Simulation summary

Se₂S in C2, no. 5 by r2SCAN+D3(BJ) (remark: doubtful: it includes the strain energy of another functional's geometry) => ΔE_mix vs. P3121 Se and P3121 S 27.46 meV atom⁻¹